DFT (PBEsol) predicts that the band of the bend of OH bonded to Si (mixed with the Si-O stretch of OH bonded to Si; motion of the slab's own bonds; one mode per cell) at the reacting site before the step O-H* + Ru(EtCp)(dmpd) → O-Ru(dmpd)* + EtCpH (dmpd = 2,4-dimethylpentadienyl) on (101)-oriented alpha-cristobalite SiO₂ with 4.9 Q3 Si-OH surface sites per nm² (1.6 nm² supercell) (remark: not checked against measurements) has an integrated IR absorption intensity per cell, polarised along the surface normal of 11 km/mol.
r2SCAN+rVV10 predicts that the band of the scissor of BH2 bonded to two Si (one mode per cell) at the reacting site after the step BH3(g) → BH2* + H* (at neighbouring atoms of two dimers in one row (bare Si and bare Si)) on H/Si(001)-(2×1) (fully covered apart from the reacting sites) (2.4 nm² supercell) (remark: not checked against measurements; the product may have lower forms) has an integrated IR absorption intensity per cell, polarised along the surface normal of 7.0 km/mol.
r2SCAN+rVV10 predicts that the band of the twist of SiH2 bonded to I and N (mixed with the bend of NH bonded to two Si; one mode per cell) at the reacting site after the step N-H* + SiH2I2 → N-SiH2I* + HI on NH₂/NH-terminated β-Si₃N₄(0001) (6.0 NH₂ nm⁻², 6.0 NH nm⁻²) (1.5 nm² supercell) (remark: not checked against measurements; the product may have lower forms) has an integrated IR absorption intensity per cell, polarised along the surface normal of 30 km/mol.
DFT (PBEsol) gives the band of the antisymmetric C-H stretch of CH3 bonded to C (mixed with the C-H stretch of CH2 bonded to two C; 2 modes per cell) at the reacting site after the step O-H* + Si(nPr)Cl3 → O-Si(nPr)Cl2* + HCl on hydroxylated α-Al₂O₃(0001) surface with 15.3 bridging OH groups per nm² (1.4 nm² supercell) (remark: not checked against measurements; the product may have lower forms; rough, from few k-points) an in-plane infrared intensity I_x + I_y per cell of 12 km/mol.
rev-vdW-DF2 gives the band of the antisymmetric Al-C stretch of CH2 bonded to Al and C (mixed with the bend of OH bonded to Al and Hf; one mode per cell) at the reacting site after the step O-H* + AlEt3 → O-AlEt2* + C2H6 on hydroxylated monoclinic HfO2(-111), with 2.3 terminal OH and 2.3 bridging OH per nm² (1.3 nm² cell) (remark: not checked against measurements; the product may have lower forms) an integrated IR absorption intensity per cell, polarised along the surface normal of 1.5 km/mol.
rev-vdW-DF2 gives the band of the umbrella of CH3 bonded to Al (one mode per cell) at the reacting site before the step AlMe2* → AlMe* + Me* (earlier: AlMe3 monomer dissociates at its bond to Me) on clean Ru(0001) (1.0 nm² supercell) (remark: not checked against measurements; one Me had left the Al atom beforehand, which the equation doesn't show; other bonds also changed, which the equation doesn't show) an integrated IR absorption intensity per cell, polarised along the surface normal of 12 km/mol.
DFT (PBEsol) gives the band of the bend of OH bonded to Ga (mixed with the bend of OH bonded to two Zn; one mode per cell) at the reacting site before the step O-H* + O-SiH3* → (O)2SiH2* + H2 (earlier: SiH3(NiPr2) binds at O-H and loses NiPr2 as HNiPr2) on InGaZnO₄ (amorphous, surface OH: 6.9 nm⁻²) (1.2 nm² supercell) (remark: not checked against measurements; one small patch, and a learned potential made the glass) an integrated IR absorption intensity per cell, polarised along the surface normal of 6.2 km/mol.